First-principles data

At the optB88-vdW//rev-vdW-DF2 level, the elementary step cyclo[C(CHCH)CCCHCH]* → cyclo[C(CHC)CCCHCH]* + H* on the Ru(10-15) surface (remark: not checked against measurements) shows an energy change of the surface reaction, each species adsorbed on its own of -0.22 eV.
According to rev-vdW-DF2, the reaction BN* → B* + N* on Si-terminated CoSi2(111) (remark: not checked against measurements; the surface itself rearranges) has an energy change of the surface reaction, each species adsorbed on its own of 1.51 eV.
At the r2SCAN+rVV10//rev-vdW-DF2 level, the reaction Ir(CH2CCH2)* → Ir* + CH2CCH2* on Si-terminated IrSi(011) (axes b < a < c) (remark: this method puts whole depositions too far uphill) shows an energy change of the surface reaction, each species adsorbed on its own of 0.51 eV.
At the RPBE//rev-vdW-DF2 level, the reaction cyclo[CH2CHCHCHCH2CHCHCH]* → cyclo[CCHCH2CHCHCHCH2CH]* + H* on Rh(111) (remark: not checked against measurements) shows an energy change of the surface reaction, each species adsorbed on its own of 0.11 eV.
According to r2SCAN+rVV10//rev-vdW-DF2, the elementary step MoF4* + * → MoF3* + F* on Mo(110) (remark: this method puts whole depositions too far uphill) has an energy change of the surface reaction, each species adsorbed on its own of -0.07 eV.
According to rev-vdW-DF2, bond scission in Ta(NH2)(HI)I3* to give Ta(NH2)I3* and HI* on the N-terminated ε-TaN(10-11) slab (remark: this method puts whole depositions too far uphill) has an energy change of the surface reaction, each species adsorbed on its own of -1.20 eV.
According to RPBE//rev-vdW-DF2, the reaction CH3CH2CH2CH3* → CH3CH2CH2CH2* + H* on Mo/Si-terminated tetragonal MoSi2(110) (remark: not checked against measurements) has an energy change of the surface reaction, each species adsorbed on its own of 0.43 eV.
According to rev-vdW-DF2, the surface dissociation step CO(ad) → C(ad) + O(ad) on TiN(100), N/Ti termination (remark: not checked against measurements) has an energy change of the surface reaction, each species adsorbed on its own of 0.68 eV.